When adsorbed atomic N on the (111) surface of Cu (Fm-3m) (unreconstructed, with the B step (close-packed, with a triangular microfacet), on the vicinal (332) surface with terraces 11.7 Å wide, one N per 7.6 Å of step) is calculated with RPBE on rescaled PBEsol geometries (remark: not checked against measurements), the step binding energy (most stable step site vs. most stable terrace site, positive if the step is favored) is 0.24 eV, the ΔE_step per unit step length (N, terrace → step) is -31 meV/Å, the dilute-limit Boltzmann estimate of log10(best step site occupancy/best terrace site occupancy) at 25 °C is 4.0, the dilute-limit Boltzmann estimate of log10(best step site occupancy/best terrace site occupancy) at 200 °C is 2.5 and the dilute-limit Boltzmann estimate of log10(best step site occupancy/best terrace site occupancy) at 400 °C is 1.8. We ran optB88-vdW//rev-vdW-DF2 on the BO(a) → B(a) + O(a) dissociation step on the Si-terminated TaSi₂(101̄2) facet (remark: not checked against measurements; the surface itself rearranges) and found that its ΔE_r (each adsorbed species calculated separately) is -0.74 eV. When a surface O atom (bonded to Al, and to Mo of the adsorbate; 0.9 Å above the adsorbate-free surface's top heavy atom) beside intact adsorbed MoOCl4 on bare (0001) surface of α-Al₂O₃ (areal coverage of 0.73 per square nanometer) is calculated with PBEsol ΔSCF on r²SCAN+rVV10 geometries (remark: its lab check passed, but had no case like this; partly dissociated, with a bond stretched by over 18%; a bond of the surface opens; less sure, as electrons probably drifted into a level that the hole pulls down), the O 1s BE (vs. E_vac of the adsorbate-free surface, one-point calibration to experiment) is 536.84 eV and the XPS chemical shift of O 1s from the substrate component is 1.38 eV. When the recoil ejection of OH from the surface of hydroxylated monoclinic ZrO2(-111), with 4.5 bridging OH per nm² (recoil group: whole OH, direction: outward normal, O-Zr bonds to surface: 2, depth of group's O below highest atom: 0.39 Å, cell: 1.33 nm², temperature: 0 K) is calculated with RPBE on r²SCAN geometries (remark: not checked against measurements), the unrelaxed removal energy of neutral OH (all atoms fixed) is 5.10 eV. We ran transition-state theory on ωB97M-V//PBE0-D3(BJ) on the gas-phase reaction Si(NHMe)4 → SiH(NHMe)3 + HN=CH2 (remark: not checked against measurements) and found that its log10 k∞ (s⁻¹) at 200 °C is -23.9, its log10 k∞ (s⁻¹) at 300 °C is -17.4 and its log10 k∞ (s⁻¹) at 400 °C is -12.9. We ran RPBE-D3//r²SCAN+rVV10 on atomic F adsorbed on a-SiO₂ with 4.1 OH nm⁻² (surface concentration 0.69E14 cm-2) (remark: the same calculation in r2SCAN+rVV10 missed its lab check; one small patch, and a learned potential made the glass; the surface is metastable, as it has a lower form; a bond of the surface opens) and found that its ΔE_ads (negative means binding) is -2.03 eV and its adsorption energy referenced to half a gas-phase F₂ molecule is -1.05 eV. We ran PBE0-D3(BJ)/SMD//B3LYP-D4 on the aqueous cleavage of the B-N bond of B(NH2)(OH)-NHB(NH2)2 (a cluster model of boron nitride) by F⁻ (1 M etchant, 3 more waters treated explicitly, associative channel, distinct from the lowest-lying path found) (remark: this method missed its lab check) and found that its overall free-energy barrier ΔG‡ (25 °C, largest climb from the reactants or any earlier minimum) is 97.4 kJ mol⁻¹. We ran HSE06 ΔSCF on r²SCAN geometries on a B(Hf) center in baddeleyite-type hafnium oxide (charge -1, atom: Hf with 7 O at 2.00 to 2.30 Å and 1 B at 2.55 Å, 2.6 Å from the defect) (remark: such values missed their lab check, which had only other elements; the frozen core may make Hf's shifts 10 to 20% too large) and found that its Hf 4f BE shift vs. pristine crystal is 0.08 eV. We ran PBE0-D3(BJ)//ωB97X-D3(BJ) on the gas-phase dissociative electron attachment e⁻ + Sn(CH2SiMe3)Cl3 → SnCl3⁻ + CH2SiMe3 (remark: not checked against measurements) and found that its thermochemical reaction threshold ΔE(0 K) is -1.07 eV. We ran r²SCAN-D4//ωB97X-D3(BJ) on the gas-phase dissociative electron attachment e⁻ + ZrCl(OMe)2 → Zr(OMe)2 + Cl⁻ (remark: not checked against measurements; a ground state's spin is unsure) and found that its thermochemical reaction threshold ΔE(0 K) is 1.96 eV. We ran PBEsol (partly with r²SCAN force constants) + T-matrix and Boltzmann transport on a Be(In) center in ZB indium arsenide (q = -1, defect density 1×10²⁰ cm⁻³, without phonon-carrier scattering) (remark: the same calculation in r2SCAN missed its lab check on dopants that give free carriers; the host's gap nearly or wholly closes in this functional) and found that its avg. phonon-defect scattering rate (ΔM only, f = 0.5 THz) is 0.060 ns⁻¹, its avg. phonon-defect scattering rate (ΔM only, f = 1 THz) is 1.3 ns⁻¹, its avg. phonon-defect scattering rate (ΔM only, f = 1.5 THz) is 15 ns⁻¹ and its avg. phonon-defect scattering rate (ΔM only, f = 2 THz) is 40 ns⁻¹. We ran r²SCAN + Landauer transport on Al at the Σ13 (431)[-111] symmetric tilt grain boundary in bcc Mo (substituting for Mo, 0.99 solute atoms per nm²) (remark: this method missed its lab check on pure metals' clean boundaries; may not be converged) and found that its excess specific resistance relative to the clean boundary is 0.077 fΩ m², its area-specific resistance is 0.887 fΩ m², its ⟨R⟩, average electron reflection probability is 51.2 % and its specific Landauer conductance (per unit area) is 0.5775 ×10¹⁵ S/m².